DFT results

We ran HSE06 on V_Hf× (site 2 of 2) in Hf₃Sc₂YN₆ (C2/m) (calculated in a cell of 36 atoms) and found that its density of electronic states g(E) within roughly 0.4 eV on either side of the Fermi level is 0.167 states/eV per atom. We ran r²SCAN on Hᵢ× in Zr₄GeSi (P4/mcc) (calculated in a cell of 24 atoms) and found that its density of electronic states g(E) within roughly 0.4 eV on either side of the Fermi level is 0.455 states/eV per atom. We ran HSE06 on Mg2Y4MnCrB2 (I4/mmm) (remark: doubtful: the average over energy may be far from the value at the Fermi level itself, and can even change the other way) and found that its density of electronic states g(E) within roughly 0.4 eV on either side of the Fermi level is 0.502 states/eV per atom. When Ni₂RhScB (P4/mmm) is calculated with HSE12, the density of electronic states g(E) within roughly 0.4 eV on either side of the Fermi level is 0.399 states/eV per atom. We ran PBEsol on V_S× in USiS (P4/nmm) (calculated in a cell of 24 atoms) and found that its density of electronic states g(E) within roughly 0.4 eV on either side of the Fermi level is 1.737 states/eV per atom, its spin polarization P close to the Fermi level is 52.64 %, its total spin moment ms of the cell is 14.52 μB and its maximum local spin moment is 1.585 μB. When Co_Rh in B2 AlRh (Pm3̄m) (1-in-16 replacement) is calculated with HSE06, the density of electronic states g(E) within roughly 0.4 eV on either side of the Fermi level is 0.195 states/eV per atom. We ran BLYP on a neutral Zn vacancy (next to 4 Al and 8 Zn) in Zn7Al (C2/m) (32-atom cell) and found that its density of electronic states g(E) within roughly 0.4 eV on either side of the Fermi level is 0.326 states/eV per atom. When Hf3Ta2NbC6 (P3m1) is calculated with HSEsol, the density of electronic states g(E) within roughly 0.4 eV on either side of the Fermi level is 0.201 states/eV per atom. We ran BEEF-vdW on CoPd₄Fe₃ (I4/mmm) and found that its density of electronic states g(E) within roughly 0.4 eV on either side of the Fermi level is 0.776 states/eV per atom, its spin polarization P close to the Fermi level is -63.70 % and its maximum local spin moment is 3.016 μB. We ran LDA on Al₃Co₃WTi₂ (Amm2) and found that its density of electronic states g(E) within roughly 0.4 eV on either side of the Fermi level is 0.735 states/eV per atom. We ran PBEsol on Cᵢ× in AlSr (Cmcm) (calculated in a cell of 32 atoms) and found that its density of electronic states g(E) within roughly 0.4 eV on either side of the Fermi level is 0.680 states/eV per atom. We ran PBEsol on In2Te (P-3m1) (remark: doubtful) and found that its density of electronic states g(E) within roughly 0.4 eV on either side of the Fermi level is 0.307 states/eV per atom. We ran r2SCAN+D3(BJ) on V₂NAs (P6₃/mmc) and found that its density of electronic states g(E) within roughly 0.4 eV on either side of the Fermi level is 0.744 states/eV per atom. When Ge substituting for Al in Zr5AlPb2 (C2/c) (1 in 4) is calculated with PBEsol, the density of electronic states g(E) within roughly 0.4 eV on either side of the Fermi level is 0.915 states/eV per atom. When V_Pt× (site 3 of 3) in ZnPt₃La₄ (Pmm2) (calculated in a cell of 32 atoms) is calculated with optB88-vdW, the density of electronic states g(E) within roughly 0.4 eV on either side of the Fermi level is 0.879 states/eV per atom. When Pd₃Pt (I4/mmm) is calculated with r2SCAN+SOC, the density of electronic states g(E) within roughly 0.4 eV on either side of the Fermi level is 1.527 states/eV per atom.